Ta2Rh5Al [Pbam]; DFT (r2SCAN); formation energy: -0.79 eV per atom
Sc2FeIn8 [P4/mmm]; DFT (r2SCAN); resistivity times mean free path along worst axis: 26.9 ×10⁻¹⁶ Ω m²
TlHgGaF6 [P312]; DFT (r2SCAN); electrons per atom (filled shells, Ga 4s): 0.4; band centre from the valence band top (filled shells, Ga 4s): -6.18 eV; electrons per atom (filled shells, Ga 4p): 0.6; band centre from the valence band top (filled shells, Ga 4p): -4.05 eV; electrons per atom (filled shells, F 2p): 5.6; band centre from the valence band top (filled shells, F 2p): -2.95 eV
Ti6NS2 [C2/m]; DFT (r2SCAN); electrons per atom (filled shells, Ti 3d): 2.9; band centre from the Fermi level (filled shells, Ti 3d): -1.82 eV; electrons per atom (filled shells, N 2p): 4.2; band centre from the Fermi level (filled shells, N 2p): -5.30 eV; electrons per atom (filled shells, S 3p): 4.5; band centre from the Fermi level (filled shells, S 3p): -6.29 eV
Ce2VWN6 [P21/c]; DFT (r2SCAN); plasma frequency: 2.77 eV; rms Fermi velocity: 3.22 ×10⁵ m/s; resistivity times mean free path: 21.0 ×10⁻¹⁶ Ω m²; lowest plasma frequency: 2.66 eV; highest plasma frequency: 2.87 eV; resistivity times mean free path along best axis: 19.8 ×10⁻¹⁶ Ω m²
SrCrO4 [I41/amd]; DFT (r2SCAN); bulk modulus: 67 GPa
Ca2Pt4CuSb3 [P-4m2]; DFT (r2SCAN); quadrupole coupling size (Cu): 7.25 MHz; highest NQR line (Cu): 3.62 MHz
RbMoBr3Cl3 [Cm]; r²SCAN+U+rVV10; volume: 31.7 Å³ per atom
Pd3AgS [Pma2]; DFT (r2SCAN); colour CIELAB (L*): 71; colour CIELAB (a*): 2; colour CIELAB (b*): 2; colour CIELAB (C*): 3
La2IrAgAl [P21/m]; DFT (r2SCAN); interband ε2 (0.5 eV): 79; interband ε2 (0.75 eV): 59; interband ε2 (1 eV): 37; interband ε2 (1.25 eV): 26; interband ε2 (1.5 eV): 22; interband ε2 (2 eV): 16
SiSeBr [P2/m]; r²SCAN+rVV10; nearest neighbours (Si–Br): 2.21 Å; nearest neighbours (Si–Se): 2.29 Å
MgTi4Rh5 [P4/mmm]; DFT (r2SCAN) (remark: elastically unstable); density: 8.20 g/cm³